DFT results

pristine monoclinic HfO2(001), Cl atom (bonded to O of the surface) of reacted Cl2 (split into Cl (on Hf) and Cl (on O)), coverage 0.95 per nm² by r²SCAN ΔSCF on r²SCAN+rVV10 geometries (remark: not checked against measurements; the surface is metastable, as it has a lower form; other products may be lower; less sure, as electrons probably drifted into a level that the hole pulls down) => core-level Cl 2p3/2 binding-energy shift (relative to Cl bonded to Cl in gaseous Cl2) -1.42 eV, final-state (screening) part of the Cl 2p3/2 shift (relative to Cl bonded to Cl in gaseous Cl2) -2.02 eV
AlN(10-10), with one OH on each top Al and one H on each top N, Cl atom (bonded to Si; one of 4 alike) of intact adsorbed SiCl4, coverage 1.08 per nm² by HSE06 ΔSCF on r²SCAN+rVV10 geometries (remark: not checked against measurements; the surface is metastable, as it has a lower form; at best metastable, as a reacted form is lower) => core-level Cl 2p3/2 binding-energy shift (relative to Cl bonded to Si in gaseous SiCl4) -3.57 eV
wurtzite (B4) ZnO with a bare (10-10) surface, Cl atom (bonded to Mo, and to Zn of the surface) of intact adsorbed MoO2Cl2, coverage 0.75 per nm² by r²SCAN ΔSCF on r²SCAN+rVV10 geometries (remark: not checked against measurements; partly dissociated, with a bond stretched by over 18%; at best metastable, as a reacted form is lower) => core-level Cl 2p3/2 binding-energy shift (relative to Cl bonded to Mo in gaseous MoO2Cl2) -2.53 eV, initial-state part of the Cl 2p3/2 shift (relative to Cl bonded to Mo in gaseous MoO2Cl2) -1.20 eV, final-state (screening) part of the Cl 2p3/2 shift (relative to Cl bonded to Mo in gaseous MoO2Cl2) -1.33 eV
Si(100)-(2×1), with one OH and one H on each dimer, and every OH on the same side of the row, Cl atom (bonded to Nb; Cl-Nb 2.27 Å) of intact adsorbed NbCl5, coverage 0.85 per nm² by PBEsol ΔSCF on r²SCAN+rVV10 geometries (remark: not checked against measurements; the surface is metastable, as it has a lower form; less sure, as electrons probably drifted into a level that the hole pulls down) => core-level Cl 2p3/2 binding-energy shift (relative to Cl bonded to Nb in gaseous NbCl5, a mean over 5 such atoms) -2.22 eV
Ir(111) with one fcc-bound O atom per four top-layer Ir atoms (2×2 periodicity), Cl atom (bonded to Ge; 4.0 Å above the adsorbate-free surface's top heavy atom) of intact adsorbed GeCl4, coverage 0.98 per nm² by PBEsol ΔSCF on r²SCAN+rVV10 geometries (remark: not checked against measurements; at best metastable, as a reacted form is lower) => core-level Cl 2p3/2 binding-energy shift (relative to Cl bonded to Ge in gaseous GeCl4, after adding the adsorbate-free surface's work function) -2.71 eV
bare TiN (100) substrate, Cl atom (bonded to Ti of the surface) of the adsorbed product of the step TaCl5 → TaCl4* + Cl*, coverage 0.86 per nm² by RPBE ΔSCF on r²SCAN+rVV10 geometries (remark: not checked against measurements; the product may have lower forms) => core-level Cl 2p3/2 binding-energy shift (relative to Cl bonded to Ta in gaseous TaCl5, a mean over 5 such atoms, after adding the adsorbate-free surface's work function) -5.33 eV
pristine monoclinic ZrO2(001), Cl atom (in ClMoO2; bonded to Mo) of reacted MoO2Cl2 (split into ClMoO2 (on O and Zr) and Cl (on Zr)), coverage 0.93 per nm² by PBEsol ΔSCF on r²SCAN+rVV10 geometries (remark: not checked against measurements; the surface is metastable, as it has a lower form; other products may be lower) => core-level Cl 2p3/2 binding-energy shift (relative to Cl bonded to Mo in gaseous MoO2Cl2) -1.76 eV
adsorbate-free W(110), Cl atom (bonded to Si) of intact adsorbed SiH2Cl2, coverage 0.88 per nm² by RPBE ΔSCF on r²SCAN+rVV10 geometries (remark: not checked against measurements; at best metastable, as a reacted form is lower) => core-level Cl 2p3/2 binding-energy shift (relative to Cl bonded to Si in gaseous SiH2Cl2, after adding the adsorbate-free surface's work function) -2.58 eV
H/Ge(100)-(2×1) (1 ML, one H per dimer atom), Cl atom (bonded to Hf; one of 4 alike) of intact adsorbed HfCl4, coverage 0.78 per nm² by r²SCAN ΔSCF on r²SCAN+rVV10 geometries (remark: not checked against measurements) => core-level Cl 2p3/2 binding-energy shift (relative to Cl bonded to Hf in gaseous HfCl4) -1.86 eV, initial-state part of the Cl 2p3/2 shift (relative to Cl bonded to Hf in gaseous HfCl4) -0.47 eV, final-state (screening) part of the Cl 2p3/2 shift (relative to Cl bonded to Hf in gaseous HfCl4) -1.39 eV
bare Al(111), Cl atom (bonded to Al of the surface) of reacted Si2Cl6 (split into Cl5Si2 (on Al) and Cl (on Al)), coverage 0.91 per nm² by r²SCAN ΔSCF on r²SCAN+rVV10 geometries (remark: not checked against measurements; other products may be lower) => core-level Cl 2p3/2 binding-energy shift (relative to Cl bonded to Si in gaseous Si2Cl6, after adding the adsorbate-free surface's work function) -4.22 eV, initial-state part of the Cl 2p3/2 shift (relative to Cl bonded to Si in gaseous Si2Cl6, after adding the adsorbate-free surface's work function) -1.72 eV, final-state (screening) part of the Cl 2p3/2 shift (relative to Cl bonded to Si in gaseous Si2Cl6, after adding the adsorbate-free surface's work function) -2.50 eV
adsorbate-free Mo(110), Cl atom (in Cl4Ta; bonded to Ta, and to 2 Mo of the surface; one of 2 alike) of the adsorbed product of the step TaCl5 → TaCl4* + Cl*, coverage 0.89 per nm² by PBEsol ΔSCF on r²SCAN+rVV10 geometries (remark: not checked against measurements; the product may have lower forms) => core-level Cl 2p3/2 binding-energy shift (relative to Cl bonded to Ta in gaseous TaCl5, a mean over 5 such atoms, after adding the adsorbate-free surface's work function) -1.96 eV
adsorbate-free Pt(111), Cl atom (in ClH2Si; bonded to Si, and to Pt of the surface) of the adsorbed product of the step SiH2Cl2 → SiH2Cl* + Cl*, coverage 0.94 per nm² by RPBE ΔSCF on r²SCAN+rVV10 geometries (remark: not checked against measurements; the program warned about the relaxation's electronic state; the product may have lower forms) => core-level Cl 2p3/2 binding-energy shift (relative to Cl bonded to Si in gaseous SiH2Cl2, after adding the adsorbate-free surface's work function) -2.16 eV
pristine Si0.5Ge0.5(100) with buckled dimers in a p(2×2) arrangement, Cl atom (bonded to Ta; Cl-Ta 2.31 Å; one of 3 alike) of intact adsorbed TaCl5, coverage 0.82 per nm² by r²SCAN ΔSCF on r²SCAN+rVV10 geometries (remark: not checked against measurements; one random arrangement of the alloy; partly dissociated, with a bond stretched by over 18%; less sure, as electrons probably drifted into a level that the hole pulls down) => core-level Cl 2p3/2 binding-energy shift (relative to Cl bonded to Ta in gaseous TaCl5, a mean over 5 such atoms) -1.91 eV, final-state (screening) part of the Cl 2p3/2 shift (relative to Cl bonded to Ta in gaseous TaCl5, a mean over 5 such atoms) -1.87 eV
bare GaAs (110) substrate, Cl atom (bonded to Cl) of intact adsorbed Cl2, coverage 0.74 per nm² by r²SCAN ΔSCF on r²SCAN+rVV10 geometries (remark: not checked against measurements; at best metastable, as a reacted form is lower; less sure, as electrons probably drifted into a level that the hole pulls down) => core-level Cl 2p3/2 binding-energy shift (relative to Cl bonded to Cl in gaseous Cl2) -6.38 eV, final-state (screening) part of the Cl 2p3/2 shift (relative to Cl bonded to Cl in gaseous Cl2) -4.23 eV
bare α-Al2O3(0001), Cl atom (bonded to W, and to Al of the surface; one of 2 alike) of intact adsorbed WOCl4, coverage 0.73 per nm² by r²SCAN ΔSCF on r²SCAN+rVV10 geometries (remark: not checked against measurements; partly dissociated, with a bond stretched by over 18%; at best metastable, as a reacted form is lower; a bond of the surface opens) => core-level Cl 2p3/2 binding-energy shift (relative to Cl bonded to W in gaseous WOCl4) -1.31 eV, initial-state part of the Cl 2p3/2 shift (relative to Cl bonded to W in gaseous WOCl4) -0.81 eV, final-state (screening) part of the Cl 2p3/2 shift (relative to Cl bonded to W in gaseous WOCl4) -0.50 eV
adsorbate-free Co(0001), Cl atom (bonded to Zr, and to Co of the surface; one of 2 alike) of intact adsorbed ZrCl4, coverage 1.19 per nm² by RPBE ΔSCF on r²SCAN+rVV10 geometries (remark: not checked against measurements) => core-level Cl 2p3/2 binding-energy shift (relative to Cl bonded to Zr in gaseous ZrCl4, after adding the adsorbate-free surface's work function) -2.62 eV